formula & case & functional & remark & result \\
\hline
fourth transition state (TS4) of F⁻ attack on the Si-N bond of the SiCN model cluster SiF$_{3}$-N(CH$_{3}$)SiH$_{3}$ in water & 3 further explicit waters, etchant at 1 mol/L, associative path; at this point: Si-N breaks & ωB97M-V/SMD//B3LYP-D4 & - & bond order (Wiberg) of the Si–N linkage to the departing fragment 0.04; intrinsic atomic orbital partial charge on the central silicon atom 2.03 e; IAO charge q(N) of the leaving atom -0.85 e \\
third activated complex formed as HF breaks the Si–N bond of SiF$_{3}$-NHSi(NH$_{2}$)$_{3}$ (a cluster mimicking silicon nitride) in aqueous solution & 3 further explicit waters, etchant at 1 mol/L, associative path; at this point: 2 H transfers & ωB97M-V/SMD//B3LYP-D4 & - & bond order (Wiberg) of the Si–N linkage to the departing fragment 0.51; intrinsic atomic orbital partial charge on the central silicon atom 1.96 e; IAO charge q(N) of the leaving atom -1.07 e \\
third intermediate in the aqueous cleavage of the Si-N bond of SiF2-NH in the ring SiF2NH(SiH2NH)3 (a cluster model of silicon nitride) by water & 3 further explicit waters, in pure water, associative path; at this point: adduct & ωB97M-V/SMD//B3LYP-D4 & - & bond order (Wiberg) of the Si–N linkage to the departing fragment 0.53; intrinsic atomic orbital partial charge on the central silicon atom 1.89 e; IAO charge q(N) of the leaving atom -0.97 e; Wiberg bond index (WBI) for the new Si-O bond 0.75 \\
earliest transition state on the aqueous OH⁻ + N(CH$_{3}$)$_{4}$⁺ reaction path that cleaves the Si-N bond of the silicon nitride cluster Si(NHSiH$_{3}$)F$_{2}$-NHSiH$_{3}$ & 3 further explicit waters, etchant at 1 mol/L, its parts already together, associative path; at this point: Si-O forms and H transfer & ωB97M-V/SMD//B3LYP-D4 & the vibrations don't confirm a saddle & bond order (Wiberg) of the Si–N linkage to the departing fragment 0.83; intrinsic atomic orbital partial charge on the central silicon atom 1.94 e; IAO charge q(N) of the leaving atom -1.22 e; Wiberg bond index of the forming Si–O bond 0.04 \\
third intermediate in the aqueous cleavage of the Si-N bond of Si(NH2)2(OH)-NHSiH3 (a cluster model of silicon nitride) by water & 4 further explicit waters, in pure water, associative path; at this point: adduct & ωB97M-V/SMD//B3LYP-D4 & - & bond order (Wiberg) of the Si–N linkage to the departing fragment 0.38; intrinsic atomic orbital partial charge on the central silicon atom 1.78 e; IAO charge q(N) of the leaving atom -0.94 e \\
first transition state in the aqueous cleavage of the Si-N bond of SiF2-NH in the ring SiF2NH(SiH2NH) (a cluster model of silicon nitride) by HF2⁻ & 3 further explicit waters, etchant at 1 mol/L, associative path; at this point: Si-F forms & ωB97M-V/SMD//B3LYP-D4 & - & bond order (Wiberg) of the Si–N linkage to the departing fragment 0.76; intrinsic atomic orbital partial charge on the central silicon atom 1.92 e; IAO charge q(N) of the leaving atom -1.22 e; Wiberg bond index of the forming Si–F bond 0.11 \\
third intermediate in the aqueous cleavage of the Si-N bond of SiF2-NH in the ring SiF2NH(SiH2NH)3 (a cluster model of silicon nitride) by HF & 3 further explicit waters, etchant at 1 mol/L, associative path; at this point: adduct & ωB97M-V/SMD//B3LYP-D4 & - & bond order (Wiberg) of the Si–N linkage to the departing fragment 0.42; intrinsic atomic orbital partial charge on the central silicon atom 1.89 e; IAO charge q(N) of the leaving atom -0.94 e; Wiberg bond index (WBI) for the new Si-O bond 0.41 \\
fourth intermediate in the aqueous cleavage of the Si-N bond of Si(NH2)F2-NHSiH3 (a cluster model of silicon nitride) by HF2⁻ with NH4⁺ & 3 further explicit waters, etchant at 1 mol/L, its parts already together, associative path; at this point: adduct & ωB97M-V/SMD//B3LYP-D4 & - & bond order (Wiberg) of the Si–N linkage to the departing fragment 0.47; intrinsic atomic orbital partial charge on the central silicon atom 1.91 e; IAO charge q(N) of the leaving atom -0.94 e; Wiberg bond index (WBI) for the new Si-O bond 0.57 \\